Simulation summary

HSE06's gap, shifted by Allen-Heine-Cardona theory (PBEsol) and a learned potential's expansion (of a structure that only it relaxed) predicts that monoclinic LaYO₂(O₂) (space group Cm) has a computed bandgap energy E_g at 300 K of 4.17 eV.